Computed values

Within DFT (PBEsol), asymmetric coincidence boundary in fcc Cu (Σ27, 35.4°, (1 4̄ 1)∥(1̄1 4̄ 5)) with an O interstitial (site 3 of 91, sorted from most to least stable with an ML potential, 1.23 solute atoms nm⁻²) (remark: not checked against measurements) is found to have a segregation energy relative to the most stable bulk Cu site (negative = bound) of -1.40 eV.